First-principles data

When the dissociation of adsorbed CH3CHCHC into adsorbed CH3CCHC and H on Ru(10-11) is calculated with RPBE//rev-vdW-DF2 (remark: not checked against measurements), the ΔE_rxn (species adsorbed separately) is -0.12 eV.
We ran r²SCAN+rVV10//rev-vdW-DF2 on hydrogen abstraction from N2H4* by acac*, yielding NH2NH* and Hacac*, on Mo(321) (Hacac: acetylacetone (enol), acac: acetylacetonate) (remark: not checked against measurements) and found that its ΔE_rxn (species adsorbed separately) is 0.12 eV.
When the reaction SiH2Br* → SiH2* + Br* on Si-terminated C54-TiSi2(111) is calculated with optB88-vdW//rev-vdW-DF2 (remark: not checked against measurements), the ΔE_rxn (species adsorbed separately) is -0.05 eV.
We ran r²SCAN+rVV10 on the reaction Ru(C6H6)(chd) → Ru(C6H6)* + chd (Ru(C6H6)(chd) = (benzene)(1,3-cyclohexadiene)ruthenium) at a full inhibitor layer of acetic acid (bound by AcOH + OH* → C2H3O2* + H2O; 3.4 per nm²), less one molecule per cell, on a-SiO2 with an OH site density of 4.1 sites/nm² (1.45 nm² cell) (remark: not checked against measurements; one patch of a glass that a learned potential made; the slab has a lower form) and found that its overall reaction energy, separated reactants to separated products is 1.53 eV.
We ran r²SCAN+rVV10 on the reaction SiH2CH3* + H* → SiH2* + CH4(g) (elimination from an adsorbed fragment; the group's CH3 leaves with the other site's H) at neighbouring atoms of two dimers in one row (Ge-SiH2CH3 and Ge-H) on otherwise H-terminated Si(001)-(2×1) (2.36 nm² cell) (remark: not checked against measurements) and found that its energy of reaction to the separated products, best of the sites examined is 0.83 eV.
We ran RPBE//rev-vdW-DF2 on the formation of MoO(NH)Cl* and HCl* from MoO(HCl)(NH)Cl* on the Mo/N-terminated (001) facet of β-phase Mo2N (remark: this method puts whole depositions too far uphill) and found that its ΔE_rxn (species adsorbed separately) is -0.12 eV.
When the ligand detachment step from IrO(chd)* to chd* + IrO* at the Ir(211) surface (chd: 1,3-cyclohexadiene) is calculated with r²SCAN+rVV10//rev-vdW-DF2 (remark: this method puts whole depositions too far uphill), the ΔE_rxn (species adsorbed separately) is -1.24 eV.
We ran rev-vdW-DF2 on dissociation of adsorbed Ir(CH2CHCH2)(CO)3 into adsorbed Ir(CH2CCH2)(CO)3 and an adsorbed H atom on Si-terminated IrSi(011) (axes b < a < c) (remark: this method puts whole depositions too far uphill) and found that its ΔE_rxn (species adsorbed separately) is -0.35 eV.
When the reaction SiF(CH3)2* → Si(CH3)2* + F* on W(110) is calculated with optB88-vdW//rev-vdW-DF2 (remark: not checked against measurements), the ΔE_rxn (species adsorbed separately) is 0.13 eV.
We ran r²SCAN+rVV10 on the reaction [C4H9O3P]H* + HfCl4 → [C4H9O3P]HfCl3* + HCl at a full inhibitor layer of butylphosphonic acid (bound by BuPO3H2 + H* → PC4H10O3* + H2; 5.1 per nm²), less one molecule per cell, on H-terminated Si(100)-(2×1), one H per surface dimer atom (1.18 nm² cell) (remark: not checked against measurements) and found that its overall reaction energy, separated reactants to separated products is 0.37 eV.
When the conversion of adsorbed CH3NC(CH3)NCH2 and adsorbed oxygen into adsorbed CH3NC(CH3)NCH and adsorbed OH on Rh(111) is calculated with RPBE//rev-vdW-DF2 (remark: not checked against measurements), the ΔE_rxn (species adsorbed separately) is 0.33 eV.
We ran optB88-vdW//r²SCAN+rVV10 on the reaction Hf(NMe2)4 → HfC8H24N4(H)* (in which the surface's O-H bond parts, with what it took from the surface in brackets; Hf(NMe2)4 = tetrakis(dimethylamido)hafnium) at a full inhibitor layer of 3-hexyne (bound by hexyne + H* → C6H11*; 2.5 per nm²), less one molecule per cell, on a-HfO2 with an OH site density of 6.7 sites/nm² (1.19 nm² cell) (remark: not checked against measurements; one patch of a glass that a learned potential made) and found that its adsorbed-product state energy with respect to the isolated reactants is -1.83 eV.
When Al(CH3CH(CH2)CH3)2Cl* → Al(CH3CH(CH2)CH3)Cl* + CH3CH(CH2)CH3* on the Al/Sc-terminated Al3Sc(111) surface is calculated with rev-vdW-DF2 (remark: this method puts whole depositions too far uphill), the ΔE_rxn (species adsorbed separately) is -0.04 eV.
When the reaction F* + Hf(NMe2)4 → NMe2* + HfF(NMe2)3 (Hf(NMe2)4 = tetrakis(dimethylamido)hafnium) on amorphous Si3N4 with F and NH surface densities of 4.3 and 4.3 nm⁻², respectively (1.16 nm² cell) is calculated with r²SCAN+rVV10 (remark: not checked against measurements; its edge-sharing tetrahedra may be unusually reactive; one patch of a glass that a learned potential made; the gaseous product is hardly bound there; the slab has a lower form), the adsorbed-product state energy with respect to the isolated reactants is -0.44 eV.
We ran optB88-vdW//rev-vdW-DF2 on CH3N(CH3)CHCH(CH3)O* → CH3CHCHN(CH3)CH3* + O* on Ni/Si-terminated NiSi(111) (remark: not checked against measurements) and found that its ΔE_rxn (species adsorbed separately) is -1.02 eV.
We ran optB88-vdW//rev-vdW-DF2 on the reaction between an adsorbed hydrogen atom and adsorbed Ta(CH3CH(CH2)CH3)Cl4 yielding surface-bound TaCl4 and CH3CH(CH3)CH3 on the aluminum-terminated Al3Ta(110) surface (remark: this method puts whole depositions too far uphill; the program warned about an electronic state) and found that its ΔE_rxn (species adsorbed separately) is -1.57 eV.
We ran r²SCAN+rVV10//rev-vdW-DF2 on the reaction Ta(HN(CH3)2)(N(CH3)2)N* → Ta(N(CH3)2)N* + HN(CH3)2* on N-terminated ε-TaN(10-11) (remark: this method puts whole depositions too far uphill) and found that its ΔE_rxn (species adsorbed separately) is -0.06 eV.
When the reaction O-H* + HfCp2Me2 → O-Hf(C5H5)Me2* + CpH (HfCp2Me2 = bis(cyclopentadienyl)dimethylhafnium) on a-Ta2O5 with an OH site density of 4.7 sites/nm² (1.27 nm² cell) is calculated with ωB97M-V//r²SCAN+rVV10 (remark: not checked against measurements; one patch of a glass that a learned potential made; the slab has a lower form), the adsorbed-product state energy with respect to the isolated reactants is -1.28 eV, the overall reaction energy, separated reactants to separated products is -0.48 eV, the annealed-surface reaction energy, separated reactants to separated products is -0.67 eV and the energy required to desorb the gaseous product is 0.79 eV.